Computed values

Within r2SCAN with HSE06 band edges, nitrogen on the sulfur site in orthorhombic Mg2CdS3 (Fdd2, No. 43) (Wyckoff position 16b at (0.0, 0.25, 0.37)) is found to have an acceptor ionization energy (0/-1) of 1.06 eV and a (0/-1) thermodynamic transition level below the conduction band edge of 2.51 eV. Within HSE06, aluminum on the gallium site complexed with a gallium vacancy in monoclinic InGaZnO4 (IGZO) (P2/m, No. 10) (ordered mixed crystal) (remark: Al_Ga–v_Ga can rearrange into a lower defect) is found to have a (-2/-3) thermodynamic transition level above the valence band edge of 1.67 eV and a (-2/-3) thermodynamic transition level below the conduction band edge of 1.32 eV. An oxygen vacancy in high-temperature hexagonal barium aluminate (on the 2c lattice site with fractional coordinates 1/3, 2/3, 0.25) was studied in HSE06 (remark: further charges may be stable; The perfect crystal gains by a distortion that a defect or a carrier set off in another calculation, so it is probably unstable at 0 K, and these numbers are for the undistorted form), where its (+2/+1) thermodynamic transition level above the valence band edge equals 2.79 eV, its (+2/+1) thermodynamic transition level below the conduction band edge equals 2.82 eV, its (+1/0) thermodynamic transition level above the valence band edge equals 3.18 eV and its donor ionization energy (+1/0) equals 2.42 eV. A tellurium vacancy in triclinic Bi6Ti3TeO18 (P1, No. 1) was studied in HSE06, where its (-1/-2) thermodynamic transition level above the valence band edge equals 1.47 eV, its (-1/-2) thermodynamic transition level below the conduction band edge equals 2.27 eV, its (-2/-6) thermodynamic transition level above the valence band edge equals 1.70 eV and its (-2/-6) thermodynamic transition level below the conduction band edge equals 2.05 eV. Carbon on the oxygen site in triclinic Pb5Ti5O14 (P1, No. 1) (at (0.42, 0.78, 0.89), Wyckoff 1a) was studied in r2SCAN with HSE06 band edges (remark: further charges may be stable), where its (0/-2) thermodynamic transition level above the valence band edge equals 0.57 eV and its (0/-2) thermodynamic transition level below the conduction band edge equals 0.80 eV. S on F's site in Ba3Sc(CO3)F7 (Cmcm) (site 16h at 0.12 0.24 0.5) was studied in r2SCAN with HSE06 band edges (remark: further charges may be stable), where its acceptor ionization energy (0/-1) equals 2.73 eV and its (0/-1) thermodynamic transition level below the conduction band edge equals 4.42 eV. Within r2SCAN+rVV10 with HSE06 band edges, Al on Mg's site in Ag2MgSiTe4 (I-42m) is found to have a (+1/0) thermodynamic transition level above the valence band edge of 1.21 eV and a donor ionization energy (+1/0) of 0.21 eV. Within HSE06, a sulfur vacancy in monoclinic IrSiS (P21/c, No. 14) is found to have a (-1/-2) thermodynamic transition level above the valence band edge of 1.42 eV and a (-1/-2) thermodynamic transition level below the conduction band edge of 0.39 eV. Within r2SCAN+rVV10 with HSE06 band edges, Zn vacancy in MgZn2Te3 (Cc) (site 4a at 0.0 0.25 0.5) (remark: further charges may be stable) is found to have a (-1/-2) thermodynamic transition level above the valence band edge of 0.98 eV and a (-1/-2) thermodynamic transition level below the conduction band edge of 1.61 eV. Within DD-RSH-CAM, a hydrogen interstitial defect in orthorhombic Be2Te7Cl6 (Pnnm, No. 58) (remark: further charges may be stable) is found to have a (+1/-1) thermodynamic transition level above the valence band edge of 1.12 eV and a (+1/-1) thermodynamic transition level below the conduction band edge of 0.95 eV. Mn on In's site in Ba2BiInSe5 (Cmc21) was studied in HSE06, where its acceptor ionization energy (0/-1) equals 0.23 eV and its (0/-1) thermodynamic transition level below the conduction band edge equals 1.55 eV. Within r2SCAN with HSE06 band edges, a hydrogen interstitial defect in monoclinic YScO2Se (P21/m, No. 11) is found to have a (+1/-1) thermodynamic transition level above the valence band edge of 1.67 eV and a (+1/-1) thermodynamic transition level below the conduction band edge of 1.58 eV. A zinc vacancy in rhombohedral ZnAlSbTe (R3m, No. 160) was studied in HSE06 (remark: further charges may be stable), where its (-1/-2) thermodynamic transition level above the valence band edge equals 0.72 eV and its (-1/-2) thermodynamic transition level below the conduction band edge equals 1.33 eV. Within r2SCAN+rVV10 with HSE06 band edges, interstitial S in SiS2 (P21/c) is found to have a (+1/0) thermodynamic transition level above the valence band edge of 0.79 eV, a donor ionization energy (+1/0) of 3.29 eV, a (0/-2) thermodynamic transition level above the valence band edge of 3.43 eV and a (0/-2) thermodynamic transition level below the conduction band edge of 0.65 eV. Within DD-RSH-CAM, a hydrogen interstitial defect in monoclinic HgZnS2 (Cm, No. 8) is found to have a (+1/0) thermodynamic transition level above the valence band edge of 1.91 eV and a donor ionization energy (+1/0) of 0.00 eV. Lanthanum on the strontium site in monoclinic Sr3B6O11F2 (P21, No. 4) (at (0.45, 0.16, 0.95), Wyckoff 2a) was studied in r2SCAN with HSE06 band edges, where its (+1/0) thermodynamic transition level above the valence band edge equals 5.71 eV, its donor ionization energy (+1/0) equals 1.53 eV, its acceptor ionization energy (0/-1) equals 5.92 eV and its (0/-1) thermodynamic transition level below the conduction band edge equals 1.32 eV. Within r2SCAN, fluorine on the oxygen site in theta-alumina is found to have a (+1/-1) thermodynamic transition level above the valence band edge of 5.29 eV. Within r2SCAN+rVV10 with HSE06 band edges, a native selenium interstitial in monoclinic Al2Se3 (aluminum selenide) (Cc, No. 9) is found to have a (+2/0) thermodynamic transition level above the valence band edge of 0.41 eV, a (+2/0) thermodynamic transition level below the conduction band edge of 2.56 eV, a (0/-2) thermodynamic transition level above the valence band edge of 2.47 eV and a (0/-2) thermodynamic transition level below the conduction band edge of 0.50 eV. A hydrogen interstitial defect in half-Heusler HoPdBi was studied in HSE06 (remark: 4f levels left out), where its acceptor ionization energy (0/-1) equals 0.00 eV and its (0/-1) thermodynamic transition level below the conduction band edge equals 0.14 eV. Iron on the gallium site complexed with germanium on the gallium site in wurtzite gallium nitride (P63mc, No. 186) was studied in HSE06, where its (+1/0) thermodynamic transition level above the valence band edge equals 2.22 eV and its donor ionization energy (+1/0) equals 0.98 eV. O vacancy in Mg4ZnO5 (C2/m) (site 4i at 0.4 0 0.1) was studied in HSE06 (remark: further charges may be stable), where its (+2/+1) thermodynamic transition level above the valence band edge equals 2.48 eV, its (+2/+1) thermodynamic transition level below the conduction band edge equals 2.92 eV, its (+1/0) thermodynamic transition level above the valence band edge equals 2.98 eV and its donor ionization energy (+1/0) equals 2.42 eV. Within r2SCAN, beryllium on the indium site complexed with carbon on the phosphorus site in zinc blende indium phosphide is found to have a (-1/-2) thermodynamic transition level above the valence band edge of 0.15 eV. Within HSE06, phosphorus on the silicon site in monoclinic KBaYSi2O7 (P21/c, No. 14) (crystallographic site 4e, x/a = 0.33, y/b = 0.73, z/c = 0.38) is found to have a (+1/-1) thermodynamic transition level above the valence band edge of 5.20 eV and a (+1/-1) thermodynamic transition level below the conduction band edge of 1.28 eV. Within r2SCAN+rVV10 with HSE06 band edges, calcium on the lanthanum site in orthorhombic La2MgZnTe5 (Cmc21, No. 36) (at (0, 0.11, 0), Wyckoff 4a) is found to have an acceptor ionization energy (0/-1) of 0.02 eV and a (0/-1) thermodynamic transition level below the conduction band edge of 1.36 eV. Within r2SCAN with HSE06 band edges, Bi on Ba's site in Ba2BiSbO6 (R-3) (remark: further charges may be stable) is found to have a (+1/0) thermodynamic transition level above the valence band edge of 1.96 eV and a donor ionization energy (+1/0) of 0.91 eV. Cr on Ga's site in Y4Ga2O9 (P21/c) was studied in HSE06, where its (+3/+2) thermodynamic transition level above the valence band edge equals 0.62 eV, its (+3/+2) thermodynamic transition level below the conduction band edge equals 4.72 eV, its (+2/+1) thermodynamic transition level above the valence band edge equals 1.38 eV, its (+2/+1) thermodynamic transition level below the conduction band edge equals 3.96 eV, its (+1/0) thermodynamic transition level above the valence band edge equals 3.15 eV and its donor ionization energy (+1/0) equals 2.19 eV. A native tungsten interstitial in scheelite-type calcium tungstate was studied in r2SCAN with HSE06 band edges (remark: further charges may be stable), where its (+4/+3) thermodynamic transition level above the valence band edge equals 2.10 eV, its (+4/+3) thermodynamic transition level below the conduction band edge equals 3.59 eV, its (+3/+2) thermodynamic transition level above the valence band edge equals 2.32 eV, its (+3/+2) thermodynamic transition level below the conduction band edge equals 3.37 eV, its (+2/+1) thermodynamic transition level above the valence band edge equals 3.44 eV and its (+2/+1) thermodynamic transition level below the conduction band edge equals 2.24 eV. Within PBE0, fluorine on the oxygen site complexed with a native oxygen interstitial in ferroelectric orthorhombic hafnium oxide (remark: F_O–O_i(-1) has rearranged away from the named sites; the host may rearrange around F_O–O_i(-3)) is found to have a (-1/-3) thermodynamic transition level above the valence band edge of 5.89 eV. Within r2SCAN with HSE06 band edges, Al on Te's site in YAlTeO6 (P-31c) (remark: further charges may be stable) is found to have a (-2/-3) thermodynamic transition level above the valence band edge of 2.93 eV and a (-2/-3) thermodynamic transition level below the conduction band edge of 2.71 eV. Oxygen on the carbon site complexed with scandium on the silicon site in 4H-silicon carbide was studied in r2SCAN, where its (+1/0) thermodynamic transition level above the valence band edge equals 2.05 eV and its acceptor ionization energy (0/-1) equals 2.27 eV. A sulfur vacancy in rhombohedral TiS2 (titanium disulfide) (R-3m, No. 166) was studied in r2SCAN+rVV10 with HSE06 band edges (remark: further charges may be stable), where its (+2/+1) thermodynamic transition level above the valence band edge equals 0.64 eV, its (+2/+1) thermodynamic transition level below the conduction band edge equals 0.02 eV, its (+1/0) thermodynamic transition level above the valence band edge equals 0.65 eV and its donor ionization energy (+1/0) equals 0.00 eV. Within r2SCAN with HSE06 band edges, fluorine on the oxygen site in ilmenite-type zinc metastannate is found to have a (+1/0) thermodynamic transition level above the valence band edge of 3.34 eV and a donor ionization energy (+1/0) of 0.02 eV.